Simulation summary

HSE gives triclinic C<sub>10</sub>H<sub>16</sub>BrN<sub>2</sub>S<sub>4</sub>Sb (P-1) a computed smallest valence-to-conduction band separation at the same k-point of 3.58 eV, a computed E<sub>g</sub>^SOC of 3.49 eV and a computed minimum direct band gap with spin-orbit coupling of 3.53 eV.
r²SCAN gives orthorhombic NiWB (Pnma) a B-site V<sub>zz</sub> of 0.38 ×10²¹ V/m², a B quadrupolar asymmetry parameter η<sub>Q</sub> of 0.39, an unsigned quadrupole coupling constant (QCC) of B of 0.370 MHz and a highest B NQR frequency of 0.190 MHz.
r²SCAN gives AgPuTiS4 (Imma) an ω<sub>p</sub> of 0.56 eV, a v<sub>F</sub>,rms of 0.87 ×10⁵ m/s, a bulk resistivity × electron mean free path of 178 ×10⁻¹⁶ Ω m², a ħω_p,min of 0.45 eV, a largest intraband plasma frequency of 0.71 eV and a resistivity × MFP along the best axis of 137 ×10⁻¹⁶ Ω m².
r2SCAN+rVV10 shifted to the HSE06 gap gives NaHfVSe4 (Cm) a n (λ = 589 nm, E at 8° to a) of 2.59, a 589 nm index of refraction with vibration direction nearly normal to (001) of 2.99 and an index of refraction for b-polarized light (589 nm) of 3.16.
HSE predicts that rhombohedral Pu<sub>3</sub>NaK<sub>2</sub>O<sub>12</sub> (R-3m) has a computed VBM–CBM gap of 2.5 eV.
r²SCAN predicts that hexagonal GaTi<sub>4</sub>C<sub>2</sub>Se (P-6m2) has a Se-site V<sub>zz</sub> of 6.61 ×10²¹ V/m² and a Se quadrupolar asymmetry parameter η<sub>Q</sub> of 0.00.
r2SCAN shifted to the HSE06 gap gives monoclinic ZrAg<sub>2</sub>F<sub>6</sub> (P2<sub>1</sub>/c) an index of refraction for b-polarized light (589 nm) of 1.55, an index of refraction at 589 nm for light polarized 4° from the c-axis of 1.55 and a n (λ = 589 nm, E nearly ⊥ bc) of 1.56.
r²SCAN predicts that Ti5Mn4In (P4/mmm) has an E<sub>f</sub> of -0.2 eV/atom.
r²SCAN gives rhombohedral Cr<sub>2</sub>CAs (R-3m) a bare conduction-electron plasma energy E<sub>p</sub> of 2.88 eV, an unscreened plasma energy (minimum over polarisation directions) of 1.86 eV, a lowest plasmon energy of 21.55 eV, a total solar absorptance of an opaque surface of 45 %, a luminous transmittance T<sub>lum</sub> for a 10 nm thin film of 18 % and a width of the hyperbolic frequency range of 0.00 eV.
r²SCAN predicts that La2Zn3Al6 (P-62m) has an average volume per atom of 20 Å³/atom.
r²SCAN predicts that La3Pd3Cu2 (Cmcm) has a reflectivity for light of wavelength 450 nm of 47 %, a reflectivity for light of wavelength 550 nm of 45 %, a reflectivity for light of wavelength 633 nm of 53 % and a reflectivity for light of wavelength 650 nm of 54 %.
r²SCAN gives orthorhombic Al<sub>2</sub>Au<sub>4</sub>Y (Pnma) a density of electronic states at ε<sub>F</sub> of 0.39 per eV per atom.
r²SCAN predicts that monoclinic BiRhSb (P2<sub>1</sub>/c) has a L* value of 79, a CIE a* of -1, a b* of -2 and a C* of 2.
r²SCAN gives monoclinic MoGd<sub>2</sub>O<sub>6</sub> (C2/c) a single-crystal elastic constant C44 of 51.9 GPa, a single-crystal elastic constant C55 of 63.6 GPa, a single-crystal elastic constant C66 of 38.5 GPa, a single-crystal elastic constant C15 of 17.6 GPa, a single-crystal elastic constant C25 of 4.8 GPa and a single-crystal elastic constant C35 of 8.9 GPa.
r2SCAN+rVV10 predicts that GdScCCl2 (P3m1) has a magnetic moment per atom of 1.4 μB per atom.
r²SCAN predicts that monoclinic ZnSc<sub>2</sub>Se<sub>4</sub>O<sub>12</sub> (Pc) has an energy above the hull (EAH) of 0.0 meV atom⁻¹, a cohesive energy per atom of 4.57 eV/atom and a mass density of 3.81 g cm⁻³.
r2SCAN+rVV10 shifted to the HSE06 gap predicts that triclinic C<sub>8</sub>H<sub>8</sub>ClCuN<sub>2</sub> (P-1) has a RI (long-wavelength limit) of 1.78, an ε<sub>∞</sub> of 3.18, an index of refraction n for 589 nm light of 1.83, a long-wavelength refractive-index anisotropy of 0.370, an optical anisotropy Δn (589 nm) of 0.408 and an Abbe number of 25.
r²SCAN predicts that monoclinic TiZr<sub>2</sub>Pb<sub>3</sub>O<sub>9</sub> (Cm) has a m<sub>e</sub>* along c of 1.2 m_e, a m<sub>e</sub>*[010] of 2.7 m_e and an electron effective mass along the a axis of 3.1 m_e.
r2SCAN+U predicts that tetragonal PuAgBa<sub>2</sub>O<sub>6</sub> (I4/m) has a Pu–O nearest-neighbor distance of 2.01 Å, an Ag–O nearest-neighbor distance of 2.35 Å and a Ba–O nearest-neighbor distance of 2.77 Å.
r²SCAN gives tetragonal Zn<sub>9</sub>Au<sub>2</sub>Ca (I4<sub>1</sub>/amd) a reflectivity for light of wavelength 450 nm of 68 %, a reflectivity for light of wavelength 550 nm of 67 %, a reflectivity for light of wavelength 633 nm of 69 % and a reflectivity for light of wavelength 650 nm of 70 %.
r2SCAN+rVV10 gives orthorhombic BiSn<sub>3</sub> (Immm) a shortest Sn–Sn distance of 3.02 Å and a Sn–Bi nearest-neighbor distance of 3.15 Å.
r²SCAN gives monoclinic In<sub>5</sub>ZnMg<sub>6</sub> (P2/m) a shear modulus of 20.5 GPa, an elastic modulus (E) of 53.9 GPa, a Poisson ratio (ν) of 0.32, a mass density of 4.98 g cm⁻³, a bulk modulus −V(∂P/∂V) of 48.7 GPa and a universal anisotropy index (5G_V/G<sub>R</sub> + K<sub>V</sub>/K<sub>R</sub> − 6) of 0.25.
r2SCAN+rVV10 gives tetragonal Bi<sub>4</sub>Y<sub>5</sub>As (I4/mmm) a band center ε_4s − E<sub>F</sub> of occupied As states of -10.53 eV, an As 4p electron count per atom (filled states) of 4.1 and a band center ε_4p − E<sub>F</sub> of occupied As states of -2.52 eV.
r²SCAN gives tetragonal Au<sub>2</sub>Cu<sub>5</sub>Ge (I4/mmm) a Ge-site V<sub>zz</sub> of 2.58 ×10²¹ V/m², a Ge quadrupolar asymmetry parameter η<sub>Q</sub> of 0.00, an unsigned quadrupole coupling constant (QCC) of Ge of 12.2 MHz and a highest Ge NQR frequency of 2.04 MHz.